Calculated properties

r²SCAN gives the (001) surface plane of NiPd2RuGe2 (P4_2/nmc) (6.4 Å thick film) (remark: doubtful) a density of states within about 0.2 eV of the Fermi energy of 1.103 states/eV per atom.
HSE12s gives the (110) surface plane of GaCo2Ge (Fm-3m) (4.0 Å thick film) a density of states within about 0.2 eV of the Fermi energy of 0.270 states/eV per atom and a spin polarization near the Fermi level of 8.63 %.
vdW-DF2 gives RhWV2 (P4/mmm) a density of states within about 0.2 eV of the Fermi energy of 1.128 states/eV per atom.
GAM predicts that the (110) surface plane of Al2InNi3 (P4/mmm) (6.2 Å thick film) (remark: doubtful) has a density of states within about 0.2 eV of the Fermi energy of 0.585 states/eV per atom.
r2SCAN+rVV10 predicts that the (110) surface plane of NiIr3 (P4/mmm) (7.6 Å thick film) has a density of states within about 0.2 eV of the Fermi energy of 1.523 states/eV per atom.
HSEsol predicts that the (001) surface of ScPtIn2 (Cmcm) (15.1 Å film) has a density of states within about 0.2 eV of the Fermi energy of 0.340 states/eV per atom.
HSE predicts that a (001) film of Zn3Cu2Au4 (approximately 12 Å thick, indexed in the unit cell of the ordered structure) has a density of states within about 0.2 eV of the Fermi energy of 0.222 states/eV per atom.
GGA-PBEsol gives the (0001) surface plane of AlZn3V3 (P6_3/m) (4.3 Å thick film) a density of states within about 0.2 eV of the Fermi energy of 1.115 states/eV per atom.